First-principles data

According to r²SCAN molecular dynamics, the recoil ejection of SiF from the surface of initially bare Si(100), with buckled dimers (p(2×2)), then modified (added F: 3.4 per nm²) (kick along the outward normal to the group SiF as a whole, which has 3 Si-Si bonds to the surface and whose Si lies 1.52 Å below the highest atom, 1.18 nm² cell at 0 K, one trajectory after a recoil of 8.549 eV) has a potential energy change at 108.12 fs of 6.75 eV, a potential energy change at 137.54 fs of 6.85 eV and a potential energy change at 176.77 fs of 7.00 eV.

According to r²SCAN molecular dynamics, the recoil ejection of SiCl from the surface of Si0.5Ge0.5(100)-(2×1), with one Cl on each dimer atom (kick along the outward normal to the group SiCl as a whole, which has 1 Si-Si and 2 Si-Ge bonds to the surface and whose Si lies 2.05 Å below the highest atom, 1.22 nm² cell at 0 K, one trajectory after a recoil of 7.958 eV) has a potential energy change at 125.78 fs of 6.05 eV, a potential energy change at 156.07 fs of 6.19 eV and a potential energy change at 190.86 fs of 6.56 eV.

According to r²SCAN molecular dynamics, one impact of a neutral 15 eV Ar atom on bare W(110) slab (impact along the surface normal, target point offset 0.1 Å from the highest W, initial lateral distances 0.10 Å to top W and 1.48 Å to subsurface W (2.1 Å deep), substrate temperature 0 K, depths referenced to the highest host atom, positive inward) (remark: one trajectory, not a mean) has a potential energy change at 1.3 fs of -0.03 eV, a potential energy change at 8.9 fs of -0.03 eV, a potential energy change at 16.6 fs of 0.08 eV, a potential energy change at 24.3 fs of 0.88 eV, a potential energy change at 34.8 fs of 12.02 eV and a potential energy change at 36.4 fs of 13.02 eV.

According to r²SCAN molecular dynamics, one impact of a neutral 15 eV Ar atom on bare m-HfO₂(1̄11) surface (normal incidence, impact parameters 0.80 Å to O (1.2 Å deep) and 1.59 Å to Hf (1.2 Å deep), slab at 0 K, depth measured from the topmost host atom, positive inward) (remark: the total energy wasn't well conserved; one trajectory, not a mean) has a potential energy change at 1.3 fs of -0.03 eV, a potential energy change at 8.9 fs of -0.05 eV, a potential energy change at 16.6 fs of 0.10 eV, a potential energy change at 24.3 fs of 1.26 eV, a potential energy change at 32.9 fs of 5.75 eV and a potential energy change at 41.6 fs of 8.92 eV.

At the r²SCAN molecular dynamics level, the recoil ejection of NH4 from the surface of rearranged form of amorphous Si3N4 with NH2 and NH, then modified (added HCl: 5.2 per nm²) (kick along the outward normal to the group NH4 as a whole, which has no covalent bonds to the surface and whose N lies 1.01 Å below the highest atom, 1.16 nm² cell at 0 K, one trajectory after a recoil of 5.975 eV) (remark: a learned potential made the glass) shows a potential energy change at 6.73 fs of 0.19 eV, a potential energy change at 13.57 fs of 0.65 eV, a potential energy change at 20.3 fs of 1.15 eV, a potential energy change at 26.74 fs of 1.61 eV, a potential energy change at 34.7 fs of 2.09 eV and a potential energy change at 42.68 fs of 2.50 eV.

According to r²SCAN molecular dynamics, the recoil ejection of H from the surface of α-cristobalite SiO2(101) with 4.9 single silanols per nm² (outward normal impulse on an outermost hydrogen atom bound to 1 surface oxygen atom, recoil energy 7.426 eV, one trajectory in a 1.63 nm² simulation cell at 0 K) has a potential energy change at 1.46 fs of 0.95 eV, a potential energy change at 3.12 fs of 3.09 eV, a potential energy change at 5.22 fs of 4.67 eV, a potential energy change at 9.16 fs of 5.32 eV and a potential energy change at 14.97 fs of 5.59 eV.

According to r²SCAN molecular dynamics, one impact of a neutral 14.3 eV Xe atom on bare Pt(111) slab (incidence angle 45° from the surface normal, impact parameters 1.31 and 1.61 Å to two top-layer Pt atoms, slab at 0 K, depth measured from the topmost host atom, positive inward) (remark: one trajectory, not a mean) has a potential energy change at 90.4 fs of 5.21 eV, a potential energy change at 94.1 fs of 5.57 eV, a potential energy change at 131.2 fs of 3.27 eV, a potential energy change at 188.6 fs of 3.77 eV, a potential energy change at 245.5 fs of 3.89 eV and a potential energy change at 283.6 fs of 3.30 eV.

At the r²SCAN molecular dynamics level, the recoil ejection of N from the surface of bare AlN(10-10) (kick along the outward normal to the N atom, which has 3 N-Al bonds to the surface and is outermost, 0.93 nm² cell at 0 K, one trajectory after a recoil of 11.28 eV) shows a potential energy change at 51.02 fs of 8.77 eV, a potential energy change at 61.87 fs of 9.15 eV and a potential energy change at 75.2 fs of 9.37 eV.

At the r²SCAN molecular dynamics level, one impact of a neutral 25 eV Ar atom on single-layer MoS₂ (0° off normal, aimed 0.1 Å from the center of the most open top-layer hollow, initial line of flight 1.73 and 1.87 Å from two top S atoms, T_sub = 0 K, depth w.r.t. the uppermost host atom (+ below, − above)) (remark: one trajectory, not a mean) shows a potential energy change at 582.7 fs of 6.91 eV.